Computed values

Crystal & System & Functional & Remark & Result \\
\hline
Ni-doped orthorhombic Pbcn HfO$_{2}$ with 6.25% of cation sites doped and charge-compensating O vacancies on 3.12% of O sites & zero pressure, one Hf$_{30}$Ni$_{2}$O$_{62}$ SQS & DFT (r2SCAN) & not checked against measurements & energy referenced to the polar Pca21 structure 48.4 meV per formula unit \\
clean (11-20)-oriented InN surface & reaction Ge (adatom) + In (top layer) → Ge (top layer) + In (adatom) (incorporation of an adatom), surface cell area 1.40 nm² & r2SCAN+rVV10 & - & Bader charge of the Ge atom (as an adatom) 0.42 e; Bader charge of the Ge atom (in the top layer) 1.83 e \\